Computed values

- rhombohedral KLi6BiO6 (space group R-3m): PBE+D4 electron effective mass 0.49 m₀